Simulation summary

[hybrid DFT (HSE06)] CH3/Si(111) under −2.5% strain: ionization potential = 3.83 eV, EA = 3.00 eV
[hybrid DFT (HSE06)] Si(111) terminated with 1/3 ML each of CF3, F and N at +3% strain: ionization potential = 6.49 eV, EA = 5.57 eV
[hybrid DFT (HSE06)] (111)-oriented germanium strained by +0.5% and fully capped with CH3 and SiH3 groups in a 2:1 ratio: ionization potential = 4.13 eV
[VASP (HSE06)] ⅔ I + ⅓ F on Ge(111) at −2% strain: ionization potential = 5.47 eV
[our DFT code (r2SCAN)] ⅔ CN + ⅓ As on the Si face of 3C-SiC(111): ionization potential = 9.91 eV, EA = 8.19 eV
[our DFT code (r2SCAN)] diamond C(111) with coverages θ_F = 2/3 and θ_H = 1/3: ionization potential = 6.66 eV, EA = 2.28 eV
[VASP (HSE06)] Si-terminated 3C-SiC(111) surface fully covered with As, H and NH2 in a 1:1:1 ratio (ε = −3%): ionization potential = 5.09 eV
[VASP (HSE06)] ⅔ Br + ⅓ H on Si(111) at −1.7% strain: ionization potential = 5.55 eV, EA = 4.56 eV
[our DFT code (r2SCAN)] diamond (111) terminated with 2/3 H and 1/3 CH3 under +3% strain: ionization potential = 3.29 eV, EA = -0.903 eV
[hybrid DFT (HSE06)] Si(111) terminated with 2/3 H and 1/3 SH under −2% strain: ionization potential = 5.07 eV, EA = 4.16 eV
[VASP (HSE06)] P/CN-modified Ge(111) (θ_P = 2/3, θ_CN = 1/3): ionization potential = 7.13 eV, EA = 6.37 eV
[VASP (HSE06)] ⅓ Cl + ⅓ H + ⅓ SiH3 on Si(111) at +0.7% strain: ionization potential = 5.35 eV, EA = 4.23 eV
[hybrid DFT (HSE06)] Si(111) with mixed Br/Cl/NC termination (1/3 ML each) under +1% strain: ionization potential = 6.94 eV, EA = 5.89 eV